First-principles data

- HfZrO4 (Cmmm), interstitial Li: DFT (r2SCAN) (remark: the spin is unsure; a lower state may be missing) no. of unpaired e⁻ (charge +1) 0.0, no. of unpaired e⁻ (charge 0) 1
- Al transport along the (11-21)/[1-100] symmetric tilt grain boundary in hexagonal close-packed Ru: RPBE (remark: the same calculation in r2SCAN missed its lab check) activation energy for migration of the Al–vacancy pair on Ru sites along [1-100] 1.29 eV, activation energy for migration of the Al–vacancy pair on Ru sites along [11-2-6] 1.29 eV